harmonic transition-state theory on RPBE//rev-vdW-DF2 run on reaction Ru(CH2CHCH2)2(cod)* → Ru(CH2CHCH2)(CH2CCH2)(cod)* + H* on Ru(0001) precovered with 7.5 NH per nm², 1.59 nm² cell, cod: 1,5-cyclooctadiene (remark: the layer has a lower arrangement that the search missed; may be too fast, as any rise to the separated fragments isn't counted; the reactant is unbound in this method, so this means little) finished: log₁₀ of the forward rate constant k_f (s⁻¹) at 200 °C = -3.2, log₁₀ of the forward rate constant k_f (s⁻¹) at 300 °C = -0.4, log₁₀ of the forward rate constant k_f (s⁻¹) at 400 °C = 1.6
harmonic transition-state theory on rev-vdW-DF2 run on the reaction Ti(CH3NCH2)* → Ti* + CH3NCH2* on Si/Ti-terminated C54-TiSi2(131) (axes a < b < c) (remark: this method missed its lab check on barriers; no saddle was found on the path) finished: log₁₀ of the forward rate constant k_f (s⁻¹) at 200 °C = 5.8, log₁₀ of the forward rate constant k_f (s⁻¹) at 300 °C = 7.1, log₁₀ of the forward rate constant k_f (s⁻¹) at 400 °C = 8.1, log10 of the site-normalized backward rate constant in s⁻¹ at unit coverages, 300 °C = 11.4
harmonic transition-state theory on rev-vdW-DF2 run on the reaction CH3CCH* → CH3CC* + H* on Al/Ru-terminated RuAl(110) (remark: this method missed its lab check on barriers) finished: log₁₀ of the forward rate constant k_f (s⁻¹) at 200 °C = 4.6, log₁₀ of the forward rate constant k_f (s⁻¹) at 300 °C = 6.4, log₁₀ of the forward rate constant k_f (s⁻¹) at 400 °C = 7.6, log10 of the site-normalized backward rate constant in s⁻¹ at unit coverages, 300 °C = 7.4, log10 γ at 300 °C, γ = reaction probability per gas-surface collision = 0.0
harmonic transition-state theory on rev-vdW-DF2 run on conversion of adsorbed Rh(cod) into adsorbed Rh(cyclo[CCH₂CH₂CHCHCH₂CH₂CH]) and adsorbed H on Rh(100), cod: 1,5-cyclooctadiene (remark: this method missed its lab check on barriers) finished: log₁₀ of the forward rate constant k_f (s⁻¹) at 200 °C = 10.0, log₁₀ of the forward rate constant k_f (s⁻¹) at 300 °C = 10.3, log₁₀ of the forward rate constant k_f (s⁻¹) at 400 °C = 10.5, log10 of the site-normalized backward rate constant in s⁻¹ at unit coverages, 300 °C = 7.6
harmonic transition-state theory on optB88-vdW//rev-vdW-DF2 run on the reaction Si(CH3)2(OC(CF3)(CHC(CF3)(O)))* → Si(CH3)(OC(CF3)(CHC(CF3)(O)))* + CH3* on Cu(111) (remark: the same calculation in rev-vdW-DF2 missed its lab check on barriers) finished: log₁₀ of the forward rate constant k_f (s⁻¹) at 200 °C = 1.3, log₁₀ of the forward rate constant k_f (s⁻¹) at 300 °C = 3.3, log₁₀ of the forward rate constant k_f (s⁻¹) at 400 °C = 4.8, log10 of the site-normalized backward rate constant in s⁻¹ at unit coverages, 300 °C = 10.2
harmonic transition-state theory on RPBE//rev-vdW-DF2 run on elementary step H₂O* → H* + OH* on an Si-terminated MnP-type RhSi(011) slab (lattice setting b < a < c) carrying 12.6 preadsorbed Si per nm², periodic surface cell of 1.58 square nanometres (remark: the surface itself rearranges; the layer rearranges into a higher form than its reference, and a lower one may exist; the search may have missed a lower arrangement of the layer) finished: log₁₀ of the forward rate constant k_f (s⁻¹) at 200 °C = 11.9, log₁₀ of the forward rate constant k_f (s⁻¹) at 300 °C = 12.1, log₁₀ of the forward rate constant k_f (s⁻¹) at 400 °C = 12.2, log10 of the site-normalized backward rate constant in s⁻¹ at unit coverages, 300 °C = 2.1, log10 γ at 300 °C, γ = reaction probability per gas-surface collision = -4.6
harmonic transition-state theory on rev-vdW-DF2 run on dissociation of adsorbed CH₃CH(CH₃)OH into adsorbed CH₃C(CH₃)OH and H on F-precovered Mo(110) (10.7 F atoms per nm²), periodic surface cell of 1.12 square nanometres (remark: this method missed its lab check on clean surfaces' barriers; the layer has a lower arrangement that the search missed; the barrier may be too high, as the path starts above the reactants' lowest state; the barrier may be too low, as DFT didn't follow the whole path; may be too fast, as any rise to the separated fragments isn't counted) finished: log₁₀ of the forward rate constant k_f (s⁻¹) at 200 °C = -2.1, log₁₀ of the forward rate constant k_f (s⁻¹) at 300 °C = 0.6, log₁₀ of the forward rate constant k_f (s⁻¹) at 400 °C = 2.5
harmonic transition-state theory on RPBE//rev-vdW-DF2 run on reaction Al(hfac)I2* → Al(hfac)I* + I* on Al/Cu-terminated η2-CuAl(001) (axes b < c < a), hfac: hexafluoroacetylacetonate finished: log₁₀ of the forward rate constant k_f (s⁻¹) at 200 °C = 12.1, log₁₀ of the forward rate constant k_f (s⁻¹) at 300 °C = 12.2, log₁₀ of the forward rate constant k_f (s⁻¹) at 400 °C = 12.2, log10 of the site-normalized backward rate constant in s⁻¹ at unit coverages, 300 °C = 3.7, log10 γ at 300 °C, γ = reaction probability per gas-surface collision = -0.5
harmonic transition-state theory on RPBE//rev-vdW-DF2 run on reaction Co(EtCp)2* → Co(EtCp)* + (EtCp)* on Si-terminated CoSi2(111) precovered with 6.1 Co per nm², periodic surface cell of 1.49 square nanometres (remark: the path may rise further; only an estimate, as no saddle converged; may be too fast, as any rise to the separated fragments isn't counted) finished: log₁₀ of the forward rate constant k_f (s⁻¹) at 200 °C = -2.2, log₁₀ of the forward rate constant k_f (s⁻¹) at 300 °C = 0.4, log₁₀ of the forward rate constant k_f (s⁻¹) at 400 °C = 2.2, log10 γ at 300 °C, γ = reaction probability per gas-surface collision = -18.2
harmonic transition-state theory on rev-vdW-DF2 run on Al(dmap)(CH₃)₂* → Al(CH₃)₂* + dmap* on NiAl(100) terminated by Al, dmap: 1-dimethylamino-2-propoxide (remark: this method missed its lab check on barriers) finished: log₁₀ of the forward rate constant k_f (s⁻¹) at 200 °C = 9.1, log₁₀ of the forward rate constant k_f (s⁻¹) at 300 °C = 9.8, log₁₀ of the forward rate constant k_f (s⁻¹) at 400 °C = 10.4, log10 of the site-normalized backward rate constant in s⁻¹ at unit coverages, 300 °C = 7.3, log10 γ at 300 °C, γ = reaction probability per gas-surface collision = 0.0
harmonic transition-state theory on optB88-vdW//rev-vdW-DF2 run on splitting of surface-bound SiH₂F into surface-bound SiHF and one hydrogen adatom on the nickel/silicon-terminated (010) face of NiSi (b the shortest axis, c the longest) (remark: the same calculation in rev-vdW-DF2 missed its lab check on barriers; a bond is so stretched that an adsorbate may be little more than its pieces; the saddle has no imaginary mode on a rigid slab; the barrier may be too low, as DFT didn't follow the whole path) finished: log₁₀ of the forward rate constant k_f (s⁻¹) at 200 °C = 11.6, log₁₀ of the forward rate constant k_f (s⁻¹) at 300 °C = 11.8, log₁₀ of the forward rate constant k_f (s⁻¹) at 400 °C = 12.0
harmonic transition-state theory on optB88-vdW//rev-vdW-DF2 run on reaction Al(Me-amd)(CH3)2* → Al(Me-amd)(CH3)* + CH3* on Al-terminated Ni2Al3(10-11), Me-amd: N,N'-dimethylacetamidinate (remark: the same calculation in rev-vdW-DF2 missed its lab check on barriers) finished: log₁₀ of the forward rate constant k_f (s⁻¹) at 200 °C = 7.2, log₁₀ of the forward rate constant k_f (s⁻¹) at 300 °C = 8.2, log₁₀ of the forward rate constant k_f (s⁻¹) at 400 °C = 8.9, log10 of the site-normalized backward rate constant in s⁻¹ at unit coverages, 300 °C = 1.4, log10 γ at 300 °C, γ = reaction probability per gas-surface collision = 0.0
harmonic transition-state theory on optB88-vdW//rev-vdW-DF2 run on reaction AlI3* → AlI2* + I* on Al-terminated γ-TiAl(110) precovered with 17.5 Al per nm², periodic surface cell of 1.37 square nanometres (remark: the same calculation in rev-vdW-DF2 missed its lab check on clean surfaces' barriers; may be too fast, as any rise to the separated fragments isn't counted) finished: log₁₀ of the forward rate constant k_f (s⁻¹) at 200 °C = 10.2, log₁₀ of the forward rate constant k_f (s⁻¹) at 300 °C = 10.6, log₁₀ of the forward rate constant k_f (s⁻¹) at 400 °C = 10.9, log10 γ at 300 °C, γ = reaction probability per gas-surface collision = 0.0
harmonic transition-state theory on RPBE//rev-vdW-DF2 run on reaction TaCl₅* + Al* → TaCl₄* + AlCl* on Al-terminated Al₃Ta(110) precovered with 17.2 Al per nm², periodic surface cell of 1.4 square nanometres (remark: an adsorbed state may be short-lived; may be too fast, as any rise to the separated fragments isn't counted) finished: log10 of the forward rate constant in site⁻¹ s⁻¹ at 200 °C and unit coverages = 11.8, log10 of the forward rate constant in site⁻¹ s⁻¹ at 300 °C and unit coverages = 12.1, log10 of the forward rate constant in site⁻¹ s⁻¹ at 400 °C and unit coverages = 12.4
harmonic transition-state theory on optB88-vdW//rev-vdW-DF2 run on reaction Pt(CH2CHCH2)2* → Pt(CH2CHCH2)(CH2CHCH)* + H* on Si-terminated PtSi(011) (axes b < a < c) precovered with 2.5 H per nm², periodic surface cell of 1.58 square nanometres (remark: the same calculation in rev-vdW-DF2 missed its lab check on clean surfaces' barriers; the barrier may be too low, as DFT didn't follow the whole path; may be too fast, as any rise to the separated fragments isn't counted) finished: log₁₀ of the forward rate constant k_f (s⁻¹) at 200 °C = 4.3, log₁₀ of the forward rate constant k_f (s⁻¹) at 300 °C = 5.8, log₁₀ of the forward rate constant k_f (s⁻¹) at 400 °C = 6.9, log10 of the probability of reaction per impinging gas molecule at 300 °C, provided the layer does not block it = 0.0
harmonic transition-state theory on rev-vdW-DF2 run on surface reaction CH₃NH₂* → CH₃* + NH₂* on θ-phase CuAl₂(101) (Al/Cu termination) (remark: this method missed its lab check on barriers) finished: log₁₀ of the forward rate constant k_f (s⁻¹) at 200 °C = -4.1, log₁₀ of the forward rate constant k_f (s⁻¹) at 300 °C = -1.1, log₁₀ of the forward rate constant k_f (s⁻¹) at 400 °C = 1.0, log10 of the site-normalized backward rate constant in s⁻¹ at unit coverages, 300 °C = -8.1, log10 γ at 300 °C, γ = reaction probability per gas-surface collision = -8.8
harmonic transition-state theory on optB88-vdW//rev-vdW-DF2 run on reaction Ir(EtCp)(chd)* + O* → Ir(chd)* + cyclo[C(CH2CH3)(O)CHCHCHCH]* on Ir(100), chd: 1,3-cyclohexadiene (remark: the same calculation in rev-vdW-DF2 missed its lab check on barriers; an adsorbed state has a lower form, perhaps behind a barrier; DFT didn't follow the whole path) finished: log10 of the forward rate constant in site⁻¹ s⁻¹ at 200 °C and unit coverages = 8.1, log10 of the forward rate constant in site⁻¹ s⁻¹ at 300 °C and unit coverages = 8.8, log10 of the forward rate constant in site⁻¹ s⁻¹ at 400 °C and unit coverages = 9.3
harmonic transition-state theory on r²SCAN+rVV10//rev-vdW-DF2 run on reaction Ti(N(CH3)2)2(NH3)(Cp)* → Ti(HN(CH3)2)(N(CH3)2)(NH2)(Cp)* on N/Ti-terminated TiN(100) (remark: the same calculation in rev-vdW-DF2 missed its lab check on barriers; only an estimate, as no saddle converged; further bonds break past the saddle) finished: log₁₀ of the forward rate constant k_f (s⁻¹) at 200 °C = 1.7, log₁₀ of the forward rate constant k_f (s⁻¹) at 300 °C = 3.6, log₁₀ of the forward rate constant k_f (s⁻¹) at 400 °C = 4.9, log10 of the reverse rate constant in s⁻¹ at 300 °C = 2.4
harmonic transition-state theory on rev-vdW-DF2 run on cyclo[CH₂CH₂CH₂CH₂CH₂CH₂CH₂CH₂]_ads → cyclo[CH₂CH₂CH₂CH₂CH₂CH₂CH₂CH]_ads + H_ads at the platinum (111) surface (remark: this method missed its lab check on barriers) finished: log₁₀ of the forward rate constant k_f (s⁻¹) at 200 °C = 6.2, log₁₀ of the forward rate constant k_f (s⁻¹) at 300 °C = 7.3, log₁₀ of the forward rate constant k_f (s⁻¹) at 400 °C = 8.1, log10 of the site-normalized backward rate constant in s⁻¹ at unit coverages, 300 °C = 6.3, log10 γ at 300 °C, γ = reaction probability per gas-surface collision = -1.9
harmonic transition-state theory on rev-vdW-DF2 run on reaction ScCp3* → ScCp2* + (Cp)* on Al/Sc-terminated Al3Sc(111) precovered with 10.3 Sc per nm², periodic surface cell of 2.03 square nanometres (remark: this method missed its lab check on clean surfaces' barriers; an adsorbed state may be short-lived; it may split as it lands; the program warned about an electronic state; only an estimate, as no saddle converged; may be too fast, as any rise to the separated fragments isn't counted) finished: log₁₀ of the forward rate constant k_f (s⁻¹) at 200 °C = 9.1, log₁₀ of the forward rate constant k_f (s⁻¹) at 300 °C = 9.8, log₁₀ of the forward rate constant k_f (s⁻¹) at 400 °C = 10.4
harmonic transition-state theory on optB88-vdW//rev-vdW-DF2 run on the reaction AlH(CH3)2* → AlH(CH3)* + CH3* on Al/Ir-terminated IrAl(110) precovered with 9.8 F per nm², 1.02 nm² cell (remark: the same calculation in rev-vdW-DF2 missed its lab check on clean surfaces' barriers; the surface itself rearranges; the layer rearranges into a higher form than its reference, and a lower one may exist; an adsorbed state may be short-lived; it may split as it lands; the layer has a lower arrangement that the search missed; the saddle has no imaginary mode on a rigid slab; the search may have missed a lower arrangement of the layer; may include a further rebuilding of the surface) finished: log₁₀ of the forward rate constant k_f (s⁻¹) at 200 °C = 10.4, log₁₀ of the forward rate constant k_f (s⁻¹) at 300 °C = 10.8, log₁₀ of the forward rate constant k_f (s⁻¹) at 400 °C = 11.0
harmonic transition-state theory on RPBE//rev-vdW-DF2 run on the reaction CoO(EtCp)* → CoO* + (EtCp)* on Co(0001) (remark: the saddle has no imaginary mode on a rigid slab; the barrier may be far too high, as the path may not begin at the reactant's lowest pose) finished: log₁₀ of the forward rate constant k_f (s⁻¹) at 200 °C = -4.4, log₁₀ of the forward rate constant k_f (s⁻¹) at 300 °C = -1.5, log₁₀ of the forward rate constant k_f (s⁻¹) at 400 °C = 0.6, log10 of the site-normalized backward rate constant in s⁻¹ at unit coverages, 300 °C = 6.7
harmonic transition-state theory on optB88-vdW//rev-vdW-DF2 run on reaction Mo(N(CH3)2)4* → Mo(CH3NCH2)(N(CH3)2)3* + H* on Si-terminated tetragonal MoSi2(112) precovered with 4.8 I per nm², periodic surface cell of 1.65 square nanometres (remark: the same calculation in rev-vdW-DF2 missed its lab check on clean surfaces' barriers; includes a transfer of charge that depends on the cell, and is probably overstated; the layer rearranges into a higher form than its reference, and a lower one may exist; may be too fast, as any rise to the separated fragments isn't counted) finished: log₁₀ of the forward rate constant k_f (s⁻¹) at 200 °C = 0.2, log₁₀ of the forward rate constant k_f (s⁻¹) at 300 °C = 2.4, log₁₀ of the forward rate constant k_f (s⁻¹) at 400 °C = 3.9
harmonic transition-state theory on RPBE//rev-vdW-DF2 run on reaction Si3H8* → SiH3SiH2* + SiH3* on Ni-terminated δ-Ni2Si(100) (axes b < a < c) precovered with 5.7 CO per nm², periodic surface cell of 1.05 square nanometres (remark: the layer rearranges into a higher form than its reference, and a lower one may exist; it may split as it lands; the barrier may be too high, as the path starts above the reactants' lowest state) finished: log₁₀ of the forward rate constant k_f (s⁻¹) at 200 °C = -3.3, log₁₀ of the forward rate constant k_f (s⁻¹) at 300 °C = -0.7, log₁₀ of the forward rate constant k_f (s⁻¹) at 400 °C = 1.1